First-principles data

formula, symmetry, experimental value, method, remark, E_form [eV/atom]
Pb2ScBiO6, Fm-3m, -, DFT (PBEsol), -, -1.60
Rh8FeCo, Cmmm, -, OFR2, doubtful: it includes the strain energy of another functional's geometry, 0.02
LiTiPt2, P4/mmm, -, DFT (PBEsol), -, -0.81
YLuIn2O6, P-3m1, -, MACE-MPA-0 (machine-learned potential), -, -2.72
Li2RuBr6, R-3, -, r2SCAN+rVV10, -, -1.18
Sr2Al2Se5, Ima2, -, PET-OMAD-S (machine-learned potential), -, -1.32
BaMgAg2Au3, C2, -, DFT (PBEsol), -, -0.41
Sn5C2Ge3, R3m, -, r2SCAN meta-GGA, -, 0.56
Fe2Pt2PdNi2, C2/m, -, PET-OMat-S (machine-learned potential), -, -0.13
α-WB, I41/amd, "formation enthalpy -63 kJ/mol, or -0.326 eV/atom (α, tetragonal Bg α-MoB-type, 298 K)", r2SCAN meta-GGA, -, -0.38
W4AlGeC2, P-6m2, -, DFT-LDA, doubtful: it includes the strain energy of another functional's geometry, 0.05
CaUSi4, Cm, -, DFT (PBEsol), not the ground state, -0.32